Relaxed structures from a DFT study of interstitial O near the interface of SiO2 on the polar faces of GaN

They can include metastable forms and reference structures, such as a clean host or a free molecule. Learned potentials proposed many of the starting structures, and made any amorphous part.

A periodic cell (Ga79H6N75O74Si33, charge +1, net moment 1 μB), relaxed in r2SCAN:
267
Lattice="11.4786 0 0 -0.4415 11.4701 0 0.483 -0.349 25.1699" pbc="T T T"
N 2.3 8.872 0.435
N 8.456 7.228 0.519
N 4.596 11.142 0.609
N 9.381 4.207 0.706
N 6.25 4.909 0.748
N 3.225 5.758 0.723
N 0.115 6.502 0.723
N 5.409 8.04 0.69
N 10.709 9.588 0.832
N 1.891 0.485 0.853
N 10.317 1.21 0.911
N 7.2 1.951 0.9
N 1.012 3.493 0.857
N 7.722 10.382 0.85
N 4.113 2.747 0.964
Ga 4.071 9.374 1.218
Ga 8.018 5.457 1.276
Ga 1.878 7.087 1.265
Ga 10.254 7.76 1.258
Ga 7.199 8.576 1.331
Ga 1.029 10.113 1.323
Ga 6.762 0.14 1.394
Ga 3.72 0.908 1.355
Ga 8.982 2.455 1.442
Ga 2.765 4.02 1.441
Ga 11.123 4.762 1.369
Ga 5 6.232 1.375
Ga 0.565 1.728 1.505
Ga 5.884 3.212 1.526
Ga 9.456 10.913 1.501
N 4.1 9.342 3.222
N 3.687 0.915 3.335
N 11.153 4.746 3.331
N 8.069 5.517 3.266
N 4.997 6.28 3.317
N 1.906 7.071 3.25
N 10.258 7.801 3.251
N 7.199 8.561 3.286
N 1.028 10.095 3.287
N 6.763 0.146 3.354
N 0.591 1.702 3.427
N 8.963 2.46 3.396
N 5.882 3.214 3.44
N 2.776 4.002 3.376
N 9.426 10.87 3.424
Ga 3.225 5.798 3.944
Ga 0.128 6.548 3.902
Ga 8.515 7.284 3.942
Ga 5.424 8.075 3.923
Ga 2.357 8.84 3.929
Ga 1.92 0.402 3.967
Ga 10.297 1.193 4.033
Ga 7.205 1.924 4.019
Ga 4.098 2.703 4
Ga 1.008 3.498 4.002
Ga 9.383 4.26 3.974
Ga 6.326 5.02 3.986
Ga 10.749 9.565 3.953
Ga 7.647 10.339 3.979
Ga 4.555 11.103 3.96
N 1.911 0.405 5.924
N 1.017 3.484 5.941
N 9.387 4.256 5.931
N 6.325 5.022 5.938
N 3.249 5.79 5.896
N 0.144 6.546 5.88
N 8.522 7.292 5.909
N 5.446 8.07 5.899
N 2.369 8.849 5.895
N 10.761 9.581 5.91
N 7.658 10.342 5.938
N 4.567 11.11 5.926
N 10.306 1.183 5.98
N 7.203 1.936 5.959
N 4.105 2.714 5.951
Ga 3.672 0.914 6.546
Ga 2.78 4.016 6.539
Ga 11.163 4.759 6.526
Ga 1.922 7.062 6.499
Ga 10.285 7.813 6.536
Ga 6.778 0.147 6.573
Ga 0.608 1.691 6.576
Ga 8.967 2.462 6.57
Ga 5.886 3.233 6.562
Ga 8.075 5.526 6.605
Ga 5.006 6.294 6.57
Ga 7.208 8.566 6.576
Ga 4.134 9.331 6.569
Ga 1.034 10.102 6.57
Ga 9.433 10.847 6.567
N 1.953 7.064 8.441
N 6.795 0.151 8.529
N 3.674 0.922 8.496
N 0.632 1.692 8.54
N 8.967 2.45 8.509
N 5.886 3.238 8.513
N 2.767 4.035 8.482
N 11.161 4.747 8.475
N 5.022 6.289 8.545
N 10.284 7.816 8.493
N 7.226 8.569 8.544
N 4.158 9.328 8.544
N 1.044 10.107 8.548
N 9.461 10.838 8.524
N 8.065 5.516 8.576
Ga 0.176 6.548 8.996
Ga 10.314 1.18 9.101
Ga 4.089 2.742 9.055
Ga 1.019 3.505 9.143
Ga 2.37 8.823 9.133
Ga 4.575 11.149 9.115
Ga 1.943 0.412 9.208
Ga 7.199 1.951 9.154
Ga 9.404 4.224 9.151
Ga 3.246 5.794 9.154
Ga 8.538 7.297 9.209
Ga 5.491 8.045 9.217
Ga 10.771 9.561 9.208
Ga 7.697 10.353 9.181
Ga 6.295 4.994 9.25
N 4.033 2.775 10.939
N 0.254 6.559 10.877
N 10.34 1.181 11.013
N 7.171 1.953 11.109
N 0.981 3.532 11.128
N 9.405 4.195 11.098
N 3.277 5.796 11.101
N 2.418 8.824 11.092
N 7.759 10.372 11.127
N 4.567 11.172 11.077
N 8.543 7.277 11.192
N 5.517 8.064 11.242
N 10.819 9.499 11.22
N 1.992 0.411 11.258
N 6.249 4.965 11.265
Ga 4.179 9.375 11.496
Ga 11.145 4.872 11.61
Ga 6.819 0.156 11.729
Ga 3.796 1.058 11.744
Ga 0.577 1.727 11.66
Ga 8.97 2.4 11.721
Ga 5.763 3.123 11.734
Ga 1.936 7.038 11.723
Ga 10.373 7.631 11.683
Ga 9.543 10.88 11.719
Ga 2.78 4.026 11.758
Ga 8.055 5.452 11.773
Ga 7.298 8.625 11.912
Ga 1.109 10.052 11.895
Ga 4.962 6.288 11.981
O 10.681 6.034 13.086
O 4.89 2.005 13.19
H 2.779 3.944 13.288
H 1.753 6.891 13.262
O 6.045 11.115 13.408
O 0.741 1.267 13.488
O 8.851 1.861 13.453
O 10.12 11.272 13.484
O 8.211 5.284 13.556
O 1.353 9.634 13.633
O 7.427 8.895 13.717
O 4.77 6.37 13.799
Si 9.629 5.543 14.255
Si 9.596 0.802 14.403
Si 6.902 10.244 14.46
Si 4.931 2.363 14.804
O 6.033 3.573 14.874
O 10.137 4.179 14.937
O 3.067 8.02 14.917
Si 2.258 9.43 14.938
O 3.372 10.621 14.958
O 8.152 11.158 15.014
Si 3.871 6.623 15.122
O 3.477 2.857 15.306
O 2.758 5.415 15.262
O 9.62 6.767 15.311
O 10.476 1.601 15.501
O 5.38 1.106 15.706
O 0.944 3.397 15.698
O 5.862 10.048 15.696
Si 10.847 3.13 15.941
Si 2.449 3.954 15.913
O 7.332 5.787 16.019
Si 4.582 11.008 15.975
Si 6.742 4.261 16.167
O 1.396 9.497 16.285
Si 8.479 6.887 16.442
O 4.706 6.714 16.545
O 8.111 8.459 16.642
O 7.868 3.239 16.702
O 10.382 9.869 16.88
O 5.582 4.387 17.298
O 10.305 3.299 17.475
O 2.609 4.089 17.491
Si 0.382 9.575 17.514
Si 8.903 9.601 17.498
O 4.095 10.786 17.496
O 7.954 10.894 17.706
Si 5.219 5.872 17.864
O 9.067 6.423 17.875
Si 8.773 3.146 18.056
O 0.424 8.163 18.326
O 0.834 10.785 18.516
O 6.554 6.374 18.686
O 8.517 1.758 18.825
Si 2.681 4.835 18.906
O 4.02 5.756 18.937
Si 4.769 -0.179 19.017
Si 7.902 0.274 19.008
O 9.255 9.136 19.016
O 6.309 0.28 19.146
O 8.308 4.31 19.094
O 1.395 5.787 19.145
Si 8.089 5.92 19.071
O 3.882 1.159 19.259
Si 0.93 7.274 19.584
O 2.771 3.628 19.957
O 3.93 10.061 20.019
Si 1.096 -0.18 20.056
O 2.225 7.997 20.23
O 1.558 1.351 20.32
Si 3.022 2.076 20.288
Si 9.329 10.061 20.354
O 8.034 11.026 20.353
O 10.585 11.073 20.443
O 8.557 6.568 20.469
O 11.19 7.094 20.658
Si 2.786 9.345 20.93
O 1.554 10.388 21.047
Si 9.727 7.331 21.296
O 9.422 8.915 21.476
O 3.892 2.172 21.652
O 5.387 0.072 22.321
O 3.208 8.933 22.454
Si 4.799 1.493 22.779
O 9.644 6.747 22.832
O 5.705 8.979 23.407
O 6.013 2.277 23.535
O 4.918 4.479 23.506
O 11.067 4.59 23.541
O 1.103 7.657 23.519
O 9.77 2.233 23.631
O 8.369 4.423 23.63
O 2.324 5.05 23.57
O 1.123 1.21 23.738
O 6.967 6.571 23.663
O 7.786 -0.23 23.807
O 4.279 6.915 23.797
O 8.3 8.649 23.842
Si 2.271 8.712 23.778
Ga 5.6 10.718 23.789
O 9.912 10.661 23.824
O 3.706 1.016 23.94
Ga 0.755 5.907 23.927
O 1.626 10.212 23.88
Si 9.794 3.775 24.049
Ga 6.613 4.05 23.964
Si 8.523 7.064 23.95
Ga 10.858 0.902 24.103
Si 3.771 5.395 24.097
Si 5.732 7.577 24.088
Si 8.445 10.185 24.247
Si 2.305 0.288 24.263
H 7.67 1.566 25.043
H 1.501 3.093 25.002
H 11.137 9.359 24.985
H 4.672 2.422 25.118

A periodic cell (Ga79H6N75O74Si33, charge +2), relaxed in r2SCAN:
267
Lattice="11.4786 0 0 -0.4415 11.4701 0 0.483 -0.349 25.1699" pbc="T T T"
N 2.308 8.851 0.425
N 8.461 7.205 0.504
N 4.6 11.12 0.601
N 9.387 4.188 0.699
N 6.256 4.888 0.741
N 3.23 5.737 0.713
N 0.123 6.483 0.708
N 5.413 8.015 0.679
N 1.896 0.466 0.843
N 1.017 3.473 0.847
N 10.714 9.565 0.823
N 7.726 10.359 0.847
N 10.321 1.192 0.904
N 7.204 1.93 0.893
N 4.116 2.726 0.957
Ga 1.883 7.067 1.25
Ga 10.257 7.737 1.239
Ga 4.076 9.351 1.204
Ga 3.725 0.885 1.342
Ga 8.023 5.439 1.262
Ga 7.203 8.552 1.314
Ga 1.035 10.091 1.304
Ga 6.766 0.117 1.38
Ga 8.986 2.437 1.429
Ga 2.769 4.001 1.429
Ga 11.129 4.744 1.352
Ga 5.003 6.211 1.365
Ga 0.571 1.707 1.491
Ga 5.887 3.192 1.514
Ga 9.461 10.892 1.486
N 1.909 7.041 3.242
N 10.26 7.77 3.237
N 4.103 9.313 3.212
N 6.764 0.119 3.344
N 3.692 0.888 3.327
N 11.157 4.719 3.319
N 8.07 5.489 3.257
N 4.999 6.251 3.311
N 7.2 8.531 3.275
N 1.033 10.066 3.273
N 0.594 1.675 3.418
N 8.963 2.434 3.388
N 5.882 3.188 3.433
N 2.779 3.974 3.368
N 9.428 10.841 3.414
Ga 3.227 5.769 3.938
Ga 0.131 6.519 3.89
Ga 8.517 7.255 3.928
Ga 5.425 8.045 3.914
Ga 2.362 8.81 3.916
Ga 10.753 9.533 3.932
Ga 4.558 11.072 3.949
Ga 1.925 0.371 3.952
Ga 10.3 1.163 4.017
Ga 7.204 1.895 4.005
Ga 4.099 2.674 3.993
Ga 1.011 3.47 3.989
Ga 9.386 4.234 3.959
Ga 6.327 4.992 3.979
Ga 7.647 10.308 3.963
N 1.917 0.371 5.911
N 7.197 1.904 5.948
N 4.105 2.684 5.948
N 1.018 3.452 5.93
N 9.389 4.229 5.919
N 6.324 4.989 5.933
N 3.248 5.752 5.894
N 0.145 6.508 5.871
N 8.52 7.259 5.897
N 5.442 8.034 5.893
N 2.372 8.812 5.884
N 10.763 9.541 5.89
N 7.65 10.307 5.926
N 4.569 11.074 5.916
N 10.304 1.15 5.97
Ga 3.68 0.881 6.537
Ga 8.96 2.438 6.543
Ga 2.776 3.983 6.543
Ga 11.164 4.723 6.522
Ga 1.921 7.028 6.494
Ga 10.283 7.775 6.522
Ga 1.034 10.065 6.55
Ga 9.431 10.804 6.533
Ga 6.774 0.118 6.567
Ga 0.614 1.659 6.554
Ga 5.884 3.204 6.562
Ga 8.072 5.495 6.599
Ga 5.003 6.26 6.57
Ga 7.202 8.529 6.563
Ga 4.131 9.298 6.565
N 1.95 7.019 8.434
N 6.792 0.123 8.529
N 3.69 0.882 8.486
N 0.634 1.646 8.52
N 8.954 2.426 8.482
N 5.885 3.203 8.514
N 2.755 3.988 8.491
N 11.163 4.694 8.476
N 5.014 6.246 8.545
N 10.282 7.764 8.48
N 7.217 8.524 8.533
N 4.154 9.292 8.546
N 1.043 10.063 8.523
N 9.454 10.783 8.491
N 8.06 5.479 8.57
Ga 10.299 1.138 9.008
Ga 0.177 6.499 8.996
Ga 4.09 2.703 9.057
Ga 9.401 4.191 9.149
Ga 2.36 8.777 9.129
Ga 7.685 10.308 9.147
Ga 4.578 11.107 9.127
Ga 1.962 0.363 9.178
Ga 7.201 1.925 9.161
Ga 1.011 3.447 9.156
Ga 3.238 5.751 9.165
Ga 8.533 7.256 9.206
Ga 5.482 8.001 9.216
Ga 10.776 9.508 9.172
Ga 6.291 4.958 9.258
N 10.279 1.134 10.909
N 4.039 2.74 10.943
N 0.247 6.49 10.873
N 7.186 1.933 11.126
N 9.397 4.163 11.095
N 3.254 5.739 11.105
N 2.385 8.781 11.083
N 7.735 10.322 11.099
N 4.576 11.122 11.116
N 2.015 0.38 11.195
N 0.946 3.424 11.184
N 8.527 7.237 11.19
N 5.497 8.021 11.241
N 10.809 9.438 11.198
N 6.243 4.932 11.273
Ga 4.14 9.317 11.491
Ga 0.543 1.565 11.564
Ga 11.133 4.818 11.635
Ga 9.518 10.83 11.595
Ga 6.826 0.129 11.713
Ga 3.798 1.027 11.732
Ga 8.986 2.371 11.718
Ga 1.918 6.994 11.746
Ga 10.363 7.564 11.682
Ga 5.759 3.097 11.762
Ga 2.764 3.971 11.774
Ga 8.045 5.413 11.791
Ga 7.277 8.582 11.904
Ga 1.092 10.049 11.902
Ga 4.938 6.243 11.985
O 11.369 0.072 12.93
O 10.653 6.039 13.084
O 4.885 2.054 13.223
H 2.744 3.903 13.306
H 1.728 6.877 13.273
O 6.714 -0.107 13.467
O 9.229 1.884 13.456
O 8.22 5.235 13.574
O 1.469 9.715 13.626
O 7.409 8.956 13.686
O 4.748 6.338 13.8
O 11.355 0.451 14.28
Si 9.61 5.6 14.288
Si 7.055 10.352 14.441
Si 9.773 0.976 14.648
Si 4.924 2.427 14.84
O 6.021 3.64 14.928
O 3.069 8.026 14.886
Si 2.344 9.474 14.942
O 8.467 11.104 14.872
O 3.524 10.601 14.951
O 10.168 4.326 15.08
Si 3.846 6.625 15.117
O 3.449 2.891 15.331
O 2.718 5.431 15.272
O 9.554 6.886 15.265
O 5.389 1.182 15.744
O 6.049 10.216 15.71
O 0.913 3.414 15.842
O 10.211 1.821 15.934
Si 2.431 3.985 15.968
O 7.289 5.904 16.005
Si 4.691 11.064 15.989
Si 10.806 3.324 16.173
Si 6.732 4.368 16.204
O 1.477 9.583 16.283
Si 8.45 6.991 16.44
O 4.666 6.767 16.54
O 8.142 8.574 16.666
O 7.889 3.398 16.768
O 10.453 9.924 16.874
O 5.585 4.489 17.346
O 2.655 4.159 17.531
Si 0.45 9.616 17.509
Si 8.973 9.699 17.509
O 4.189 10.801 17.497
O 10.291 3.618 17.692
O 8.075 11.036 17.702
Si 5.199 5.978 17.883
O 9.027 6.486 17.866
Si 8.74 3.32 18.164
O 0.474 8.179 18.278
O 0.895 10.8 18.54
O 6.52 6.543 18.677
O 8.525 1.893 18.872
Si 4.841 -0.148 19.019
Si 7.972 0.38 19.014
Si 2.711 4.9 18.95
O 4.016 5.867 18.97
O 9.32 9.233 19.028
O 6.378 0.319 19.142
Si 8.037 6.06 19.088
O 8.185 4.446 19.195
O 1.407 5.822 19.202
O 3.947 1.189 19.255
Si 0.942 7.327 19.579
O 2.862 3.683 19.981
O 3.994 10.088 20.018
Si 1.162 -0.119 20.064
O 2.219 8.08 20.225
O 1.606 1.424 20.277
Si 3.084 2.118 20.275
Si 9.388 10.151 20.373
O 8.109 11.133 20.358
O 8.524 6.731 20.464
O 10.66 11.139 20.48
O 11.183 7.177 20.633
Si 2.832 9.4 20.929
O 1.649 10.496 21.073
Si 9.732 7.422 21.292
O 9.454 9.008 21.503
O 3.926 2.18 21.657
O 5.413 0.068 22.313
O 3.235 8.95 22.452
Si 4.817 1.482 22.779
O 9.657 6.772 22.807
O 5.71 8.959 23.4
O 4.928 4.461 23.498
O 11.07 4.581 23.532
O 1.13 7.634 23.494
O 9.77 2.219 23.628
O 6.024 2.263 23.552
O 8.381 4.425 23.625
O 2.329 5.019 23.564
O 6.97 6.548 23.649
O 1.129 1.195 23.733
O 7.792 -0.245 23.81
O 4.281 6.896 23.783
O 8.29 8.63 23.842
Si 2.286 8.699 23.761
O 9.919 10.642 23.834
Ga 5.606 10.697 23.779
O 3.716 0.987 23.929
Ga 0.766 5.891 23.906
Si 8.528 7.044 23.93
O 1.618 10.187 23.881
Si 9.802 3.763 24.038
Ga 6.625 4.043 23.953
Ga 10.862 0.887 24.088
Si 3.776 5.373 24.084
Si 5.736 7.555 24.073
Si 2.311 0.266 24.249
Si 8.449 10.164 24.241
H 7.671 1.546 25.036
H 1.508 3.072 24.992
H 11.141 9.34 24.975
H 4.678 2.403 25.111

A periodic cell (Ga79H6N75O74Si33, charge +2), relaxed in r2SCAN:
267
Lattice="11.4786 0 0 -0.4415 11.4701 0 0.483 -0.349 25.1699" pbc="T T T"
N 2.303 8.868 0.431
N 8.457 7.223 0.515
N 4.598 11.139 0.607
N 9.383 4.205 0.707
N 6.252 4.907 0.747
N 3.226 5.756 0.722
N 0.117 6.5 0.719
N 5.41 8.036 0.686
N 10.711 9.583 0.83
N 1.893 0.483 0.85
N 10.318 1.208 0.909
N 7.202 1.948 0.898
N 1.013 3.491 0.855
N 7.724 10.378 0.851
N 4.114 2.744 0.961
Ga 10.253 7.756 1.249
Ga 4.072 9.371 1.21
Ga 3.721 0.904 1.347
Ga 8.019 5.456 1.27
Ga 1.879 7.086 1.257
Ga 7.2 8.571 1.322
Ga 1.031 10.11 1.313
Ga 6.764 0.136 1.386
Ga 8.984 2.454 1.436
Ga 2.766 4.019 1.435
Ga 11.125 4.762 1.362
Ga 5 6.23 1.37
Ga 0.567 1.725 1.498
Ga 5.885 3.21 1.519
Ga 9.458 10.91 1.494
N 1.908 7.064 3.249
N 10.26 7.794 3.248
N 4.103 9.335 3.219
N 3.691 0.909 3.333
N 11.157 4.741 3.329
N 8.072 5.511 3.266
N 5 6.273 3.316
N 7.202 8.553 3.283
N 1.032 10.088 3.282
N 6.767 0.139 3.35
N 0.593 1.696 3.425
N 8.966 2.454 3.394
N 5.885 3.208 3.438
N 2.779 3.995 3.374
N 9.43 10.864 3.422
Ga 3.228 5.791 3.942
Ga 0.131 6.542 3.9
Ga 8.519 7.277 3.94
Ga 5.428 8.068 3.92
Ga 2.361 8.833 3.924
Ga 10.753 9.557 3.947
Ga 1.924 0.394 3.963
Ga 10.301 1.184 4.03
Ga 7.208 1.916 4.015
Ga 4.101 2.696 3.996
Ga 1.011 3.491 3.999
Ga 9.387 4.253 3.971
Ga 6.329 5.013 3.983
Ga 7.651 10.33 3.974
Ga 4.559 11.095 3.955
N 1.916 0.395 5.92
N 4.108 2.709 5.949
N 1.02 3.475 5.939
N 9.393 4.249 5.93
N 6.33 5.013 5.936
N 3.252 5.78 5.897
N 0.148 6.536 5.88
N 8.527 7.284 5.909
N 5.451 8.06 5.898
N 2.373 8.839 5.891
N 10.766 9.571 5.907
N 7.662 10.332 5.935
N 4.573 11.1 5.92
N 10.309 1.173 5.979
N 7.206 1.927 5.956
Ga 3.678 0.906 6.542
Ga 2.78 4.008 6.544
Ga 11.167 4.75 6.532
Ga 1.924 7.055 6.5
Ga 10.289 7.806 6.539
Ga 6.782 0.139 6.573
Ga 0.613 1.682 6.578
Ga 8.97 2.456 6.568
Ga 5.889 3.227 6.562
Ga 8.078 5.519 6.606
Ga 5.008 6.286 6.573
Ga 7.211 8.558 6.577
Ga 4.136 9.323 6.567
Ga 1.037 10.093 6.57
Ga 9.437 10.836 6.565
N 1.96 7.049 8.441
N 6.805 0.139 8.528
N 3.687 0.91 8.484
N 0.638 1.675 8.538
N 8.971 2.441 8.505
N 5.893 3.227 8.511
N 2.766 4.018 8.488
N 11.171 4.728 8.483
N 5.026 6.273 8.545
N 10.293 7.804 8.496
N 7.231 8.556 8.546
N 4.164 9.315 8.541
N 1.049 10.09 8.544
N 9.467 10.822 8.523
N 8.07 5.505 8.575
Ga 0.185 6.533 9.006
Ga 10.318 1.167 9.092
Ga 4.096 2.727 9.053
Ga 2.377 8.808 9.137
Ga 4.582 11.135 9.114
Ga 1.961 0.395 9.212
Ga 7.204 1.939 9.158
Ga 1.022 3.477 9.165
Ga 9.411 4.213 9.157
Ga 3.249 5.778 9.162
Ga 8.548 7.284 9.215
Ga 5.495 8.03 9.22
Ga 10.782 9.548 9.214
Ga 7.703 10.338 9.184
Ga 6.301 4.98 9.258
N 4.043 2.764 10.937
N 0.261 6.541 10.882
N 10.32 1.168 10.998
N 7.175 1.942 11.108
N 9.411 4.186 11.101
N 3.277 5.774 11.104
N 2.426 8.806 11.095
N 7.766 10.356 11.139
N 4.577 11.157 11.074
N 2.008 0.402 11.212
N 0.977 3.488 11.161
N 8.551 7.265 11.191
N 5.518 8.047 11.237
N 6.254 4.952 11.268
N 10.824 9.497 11.252
Ga 4.185 9.362 11.502
Ga 11.153 4.854 11.63
Ga 6.819 0.149 11.731
Ga 3.796 1.043 11.728
Ga 0.574 1.659 11.686
Ga 8.97 2.398 11.727
Ga 5.765 3.111 11.75
Ga 1.939 7.024 11.745
Ga 10.381 7.609 11.709
Ga 9.548 10.884 11.687
Ga 2.78 4.005 11.759
Ga 8.057 5.442 11.783
Ga 7.297 8.601 11.911
Ga 1.136 10.063 11.893
Ga 4.96 6.272 11.985
O 10.668 6.047 13.086
O 4.896 2.009 13.192
H 2.793 3.92 13.294
H 1.753 6.868 13.273
O 6.055 11.099 13.405
O 10.73 0.07 13.528
O 0.321 1.092 13.458
O 8.817 1.905 13.473
O 8.214 5.268 13.563
O 1.355 9.655 13.633
O 7.404 8.853 13.714
O 4.754 6.36 13.796
Si 9.625 5.557 14.27
Si 6.921 10.222 14.446
Si 9.558 0.907 14.476
Si 4.928 2.372 14.811
O 6.019 3.59 14.885
O 3.04 8.006 14.899
Si 2.266 9.437 14.934
O 3.412 10.598 14.939
O 8.24 11.096 14.897
O 10.161 4.213 14.961
Si 3.843 6.611 15.114
O 2.733 5.394 15.241
O 3.464 2.848 15.307
O 9.599 6.795 15.305
O 5.388 1.11 15.699
O 10.317 1.659 15.665
O 0.929 3.359 15.743
O 5.908 10.075 15.707
Si 2.431 3.94 15.923
Si 10.822 3.174 16.011
O 7.305 5.826 16.007
Si 4.603 11.009 15.971
Si 6.73 4.295 16.173
O 1.414 9.526 16.284
Si 8.459 6.917 16.44
O 4.668 6.718 16.537
O 8.112 8.495 16.639
O 7.871 3.293 16.711
O 10.398 9.879 16.863
O 5.574 4.414 17.307
O 10.295 3.415 17.539
O 2.614 4.115 17.492
Si 0.392 9.585 17.509
Si 8.919 9.631 17.491
O 4.1 10.79 17.485
O 7.989 10.942 17.68
Si 5.199 5.899 17.867
O 9.039 6.444 17.873
Si 8.756 3.205 18.082
O 0.43 8.164 18.303
O 0.836 10.786 18.523
O 6.527 6.426 18.679
O 8.511 1.8 18.823
Si 2.676 4.853 18.914
O 4.005 5.786 18.944
Si 4.78 -0.173 19.006
Si 7.915 0.307 18.988
O 9.27 9.169 19.01
O 6.321 0.287 19.119
O 8.253 4.35 19.122
Si 8.056 5.962 19.075
O 1.385 5.794 19.16
O 3.893 1.164 19.256
Si 0.922 7.288 19.577
O 2.787 3.639 19.954
O 3.943 10.067 20.011
Si 1.103 -0.164 20.058
O 2.212 8.02 20.226
O 1.561 1.37 20.307
Si 3.029 2.084 20.278
O 8.044 11.06 20.336
Si 9.333 10.09 20.352
O 8.53 6.615 20.468
O 10.597 11.091 20.462
O 11.175 7.124 20.645
Si 2.792 9.36 20.92
O 1.576 10.419 21.053
Si 9.714 7.361 21.287
O 9.408 8.944 21.478
O 3.889 2.176 21.651
O 5.396 0.08 22.314
O 3.213 8.94 22.447
Si 4.798 1.496 22.773
O 9.644 6.759 22.821
O 5.7 8.978 23.408
O 6.011 2.281 23.536
O 4.918 4.476 23.507
O 11.068 4.589 23.542
O 1.107 7.656 23.514
O 9.763 2.23 23.638
O 8.373 4.431 23.634
O 2.321 5.043 23.572
O 1.124 1.211 23.741
O 6.963 6.564 23.659
O 7.787 -0.23 23.812
O 4.277 6.913 23.793
O 8.29 8.644 23.848
Si 2.274 8.712 23.765
Ga 5.601 10.718 23.78
O 9.914 10.655 23.831
O 3.711 1.009 23.938
Ga 0.754 5.907 23.915
Si 8.521 7.058 23.94
O 1.623 10.208 23.882
Si 9.795 3.775 24.046
Ga 6.616 4.055 23.956
Ga 10.857 0.899 24.092
Si 3.768 5.392 24.093
Si 5.731 7.574 24.081
Si 8.445 10.18 24.244
Si 2.307 0.285 24.256
H 7.673 1.563 25.041
H 1.502 3.092 25
H 11.138 9.355 24.982
H 4.673 2.421 25.115
